First-principles data

According to DFT (r2SCAN), the SnMn2CrC(100) surface in P4/mmm has an energy of adsorption of CH3 (r²SCAN meta-GGA) of 0.71 eV.